formula; symmetry; case; theory; remark; surface energy per unit area [J m⁻²]
MoFePt2; P4/mmm; (110) surface, 5.7 Å film; EAM (force field); -; 2.39
HfSnO4; P21/c; (010) surface, 7.2 Å film; r²SCAN; -; 1.54
gamma-CuTi (110); P4/nmm; 6.6 Å thick film; GGA-PBE; -; 1.83
w-AlN (10-10); -; 8.1 Å thick film; PET-OMAD-S (machine-learned potential); -; 2.23
Ag2CO3 (001); P2_1/m; 9.8 Å thick film; PET-OMat-S (machine-learned potential); -; 0.28
Si2CGe; P3m1; (11-20) surface, 5.2 Å film; rev-vdW-DF2; doubtful: it includes the strain energy of another functional's geometry; 1.23
AuCu3-type LaPb3 (111); -; 11.5 Å thick film; revPBE; -; 0.43
HfN (11-20); P6_3mc; 5.2 Å thick film; PET-OMat-S (machine-learned potential); -; 1.24
Nb2AsP; Imm2; (010) surface, 11.9 Å film; WC; doubtful: it includes the strain energy of another functional's geometry; 2.76
B2 AgSc (110); -; 12.0 Å thick film; r²SCAN+rVV10; doubtful: it includes the strain energy of another functional's geometry; 1.41
AlMoRu2 (110); Fm-3m; 4.3 Å thick film; PET-OMat-S (machine-learned potential); -; 2.16
BrClCs2O6 (010); Cm; 9.6 Å thick film; PBE+D4; doubtful: it includes the strain energy of another functional's geometry; 0.24